First-principles data

A neutral Ge vacancy (site 1 of 2) in SnGe3Si6 [I-4m2] (30-atom cell) was studied in HSE06, where its calculated gap between filled and empty levels equals 0.000 eV.

A Cl atom occupying an O lattice site (Cl_O) in CaOF [C2/m, no. 12] (substitution level 1/8) was studied in AM05, where its calculated gap between filled and empty levels equals 0.678 eV.

A Sb atom occupying a Sn lattice site (Sb_Sn) (4-fold site) in Sn7Ru3 [Im-3m, no. 229] (substitution level 1/28) was studied in HSE06, where its calculated gap between filled and empty levels equals 0.000 eV.

Within PBEsol, a Si atom occupying a Sb lattice site (Si_Sb) (site 3 of 3) in BiSb3Se6 [Cm, no. 8] (substitution level 1/9) is found to have a calculated gap between filled and empty levels of 0.000 eV.

A Bi atom occupying a Te lattice site (Bi_Te) (site 2 of 2) in In3Y2LaTe6 [C2/m, no. 12] (substitution level 1/18) was studied in TM, where its calculated gap between filled and empty levels equals 0.000 eV.

Within HSE06, Sb substituting for Se in a sheet of ZrSn2Se6 (1 in 24) is found to have a calculated gap between filled and empty levels of 0.000 eV.

Within HSE12s, a Ni atom occupying a Zn lattice site (Ni_Zn) in cubic zinc sulfide (substitution level 1/16) is found to have a calculated gap between filled and empty levels of 1.617 eV, a net spin moment of the cell of 2 μB and a largest spin moment on one atom of 1.623 μB.

Within HSE12, Al4In2N5As [P3m1, no. 156] is found to have a calculated gap between filled and empty levels of 0.000 eV.